When intermetallic TiOs [Pm-3m, #221] (on the lattice of HfOs) is calculated with DFT (LDA), the D(E) averaged from about 0.2 eV below to about 0.2 eV above EF is 0.236 states/eV per atom.

We ran LAK on CsCl-type ZnY and found that its D(E) averaged from about 0.2 eV below to about 0.2 eV above EF is 0.802 states/eV per atom and its mean Fermi velocity ⟨vF⟩ is 4.428 10⁵ m/s.

When Be [P6₃/mmc, #194] (+2.4% uniaxial strain along [0001]) is calculated with DFT-PBEsol, the D(E) averaged from about 0.2 eV below to about 0.2 eV above EF is 0.056 states/eV per atom, the isotropically averaged Drude plasma energy is 5.269 eV, the bare in-plane plasma frequency ωp,ab is 5.652 eV, the intraband plasma energy for polarisation parallel to the c axis is 4.404 eV, the orientation-averaged ρλ product is 22.18 10⁻¹⁶ Ω m² and the basal-plane resistivity scaling figure of merit (ρ0λ) is 19.75 10⁻¹⁶ Ω m².

When intermetallic NiAl₅ [P4/mmm, #123] is calculated with vdW-DF-C09, the D(E) averaged from about 0.2 eV below to about 0.2 eV above EF is 0.377 states/eV per atom.

When intermetallic SrIn₄ [I4/mmm, #139] is calculated with DFT-PBE, the D(E) averaged from about 0.2 eV below to about 0.2 eV above EF is 0.287 states/eV per atom.

When tantalum vanadium molybdenum phosphide (TaVMoP₃) [P3m1, #156] (on the lattice of TaNbMoP3) is calculated with DFT-r2SCAN, the D(E) averaged from about 0.2 eV below to about 0.2 eV above EF is 0.435 states/eV per atom, the isotropically averaged Drude plasma energy is 3.086 eV, the bare in-plane plasma frequency ωp,ab is 3.197 eV, the intraband plasma energy for polarisation parallel to the c axis is 2.851 eV, the orientation-averaged ρλ product is 19.47 10⁻¹⁶ Ω m² and the basal-plane resistivity scaling figure of merit (ρ0λ) is 17.08 10⁻¹⁶ Ω m².

When intermetallic NbMo₂ [I4/mmm, #139] is calculated with DFT-PBEsol, the D(E) averaged from about 0.2 eV below to about 0.2 eV above EF is 0.503 states/eV per atom, the mean Fermi velocity ⟨vF⟩ is 7.587 10⁵ m/s, the Voigt–Reuss–Hill shear modulus is 104.6 GPa, the VRH-averaged elastic modulus E is 274.9 GPa, the C11 is 441.2 GPa and the C12 is 153.1 GPa.

When intermetallic RhCuAl₄ [I422, #97] is calculated with DFT-r2SCAN (remark: doubtful), the D(E) averaged from about 0.2 eV below to about 0.2 eV above EF is 0.331 states/eV per atom.